Simulation summary

With HSE, we obtain for tetragonal AlB₃N₄ (P4̄m2, tetragonal) (-1.5% axial strain in the [110] direction) a calculated bandgap of 4.58 eV.

With r²SCAN, we obtain for orthorhombic CuRb₂Br₃Cl (Amm2, orthorhombic) (remark: not the ground state; doubtful) an effective mass of electrons of 1.45 m_e.

Calculations on Sr2AlTaO6 (I4/m) (on the lattice of Sr2AlBiO6) with SCAN0 (remark: doubtful) yield a calculated minimum direct band gap of 6.179 eV.

With r²SCAN, we obtain for BeAlB (F-43m) a formation energy from the elements of -0.09 eV atom⁻¹.

With LDA, we obtain for Ir3Ga2Al (P4/mmm) (-0.75% biaxial strain in the (001) plane) an atomic volume of 13.4 Å³ per atom.

With r2SCAN+rVV10, we obtain for monoclinic ZnNb (P2₁/m, monoclinic) (at the lattice parameters of MoZn) a mean density of states in a window of roughly ±0.2 eV centred on EF of 0.582 states/eV per atom.

Calculations on tetragonal GeSi₆C (P4̄2m, tetragonal) with r²SCAN yield a formation energy from the elements of 0.18 eV atom⁻¹.

Calculations on triclinic GeC₂N₂S₂ (P1̄, triclinic) with r2SCAN+rVV10 (remark: doubtful) yield a directionally averaged hole effective mass (harmonic mean) of 1.110 m_e.